First-principles data

HgK2NpS4 in P2/m by r²SCAN+rVV10 -> effective density of valence states at 300 K 1.9e+19 per cm³, distance to the next valence band of its spin 0.71 eV, distance to the valence top of the other spin 0.34 eV
C11H13NO in P21 by r²SCAN+rVV10 -> quadrupole coupling size (N) 3.36 MHz, highest NQR line (N) 2.62 MHz
Ca3Mg2Sb4 in C2/m by r²SCAN+rVV10 -> volume 28.7 Å³/atom
BaN4PrTc in P21/m by DFT-r2SCAN -> electron effective mass 1.40 m_e
Cr3RbS5 in C2/m by DFT-r2SCAN -> bulk modulus 59 GPa
IrMg2P2Ru in Ibam by DFT-r2SCAN -> interband ε2 (3 eV) 12, interband ε2 (5 eV) 8.1
LaSb in P4/mmm by r²SCAN+rVV10 -> mean Bader basin volume (La) 24.2 Å³, mean Bader basin volume (Sb) 35.8 Å³
AlGaRh2 in Fm-3m by DFT-r2SCAN -> plasma frequency 5.05 eV, rms Fermi velocity 7.25 ×10⁵ m/s, resistivity times mean free path 16.3 ×10⁻¹⁶ Ω m²
Ag3PdSc10 in P63/mmc by DFT-r2SCAN -> mean Bader basin volume (Sc) 15.9 Å³, mean Bader basin volume (Pd) 35.0 Å³, mean Bader basin volume (Ag) 33.5 Å³
RbCeBeSe4 in P21/m by r²SCAN+rVV10 -> magnetisation 0.018 T, spin polarisation at Fermi level 79 %
Cr2O6U in P-31m by r²SCAN+U -> elastic constant (C11) 329 GPa, elastic constant (C12) 158 GPa, elastic constant (C13) 176 GPa, elastic constant (C33) 292 GPa, elastic constant (C44) 112 GPa, elastic constant (C15) -8.2 GPa
ClNpO2 in P21/m by r²SCAN+rVV10 -> sizes of spin moments (with spin-orbit coupling, Np) 1.60 μB
SrPd2GeSb in P4/nmm, 121Sb Mössbauer spectrum by DFT-r2SCAN -> isomer shift against InSb (Sb) 1.23 mm/s, quadrupole coupling (Sb) -2.93 mm/s, field gradient Vzz (Sb) 6.68 ×10²¹ V/m², field gradient's asymmetry (Sb) 0.00
CsMnSe3Y in Cmcm by r²SCAN+rVV10 -> electron density of states mass 4.0 m_e, effective density of conduction states at 300 K 2e+20 per cm³, distance to the next conduction band of its spin 0.02 eV, hole mass 3.9 m_e, hole density of states mass 6.7 m_e, effective density of valence states at 300 K 4.4e+20 per cm³
CuSnY in P63/mmc by DFT-r2SCAN -> nearest neighbours (Cu–Sn) 2.58 Å, nearest neighbours (Y–Cu) 3.20 Å
Zr3TiCo3 in C2/m by DFT-r2SCAN -> formation energy -0.18 eV/atom